Calculated properties

When the layered hexagonal polymorph of AlN (kept unbuckled) containing 4.17% zinc in its cation sublattice and 4.17% oxygen in its anion sublattice (stress-free, Al46Zn2N46O2 SQS supercell, one configuration) is calculated with HSE06 on r²SCAN+rVV10 geometries (remark: not checked against measurements), the VBM relative to wurtzite, aligned at the anions is 0.98 eV and the CBM offset from the wurtzite phase with alignment at the anions is 0.36 eV.

We ran transition-state theory on rev-vdW-DF2 with r²SCAN+rVV10's prefactor on one adsorbed As atom on the bare (110) surface of GaAs (remark: the same calculation in r2SCAN+rVV10 missed its lab check on barriers; a lower route may have been missed) and found that its k_hop,2 per path, second-easiest direction (T = 25 °C) is 1.4e-06 s⁻¹, its k_hop,2 per path, second-easiest direction (T = 100 °C) is 0.0074 s⁻¹, its k_hop,2 per path, second-easiest direction (T = 250 °C) is 130 s⁻¹ and its k_hop,2 per path, second-easiest direction (T = 400 °C) is 29000 s⁻¹.

We ran DFT-HSE06 on Mo on the Al site in aluminum nitride (charge 0, spin 1/2, about Cs symmetry, nucleus: Al with 4 N at 1.86 to 1.90 Å, 3.23 Å from the atom with the most spin, mean of 2 alike) (remark: the ground state is unsure; the isotropic part lacks core polarization) and found that its ²⁷Al principal hyperfine constant Aii (smallest in magnitude) is 5.66 MHz, its principal ²⁷Al hyperfine coupling of second-largest magnitude is 6.09 MHz and its largest-magnitude principal value of the ²⁷Al hyperfine tensor is 8.92 MHz.

We ran HISS on oxygen vacancy with 2 incorporated hydrogen atoms near the interface of amorphous ZrO2 on amorphous SiO2 (distance from interface 1 into the amorphous ZrO2: 0.3 Å) (remark: one site in one model; the glass itself may hold the carrier; the same calculation in HSE06 missed its lab check) and found that its thermodynamic charge-state transition energy (0/-2) measured from the valence band top of amorphous ZrO2 is 5.16 eV.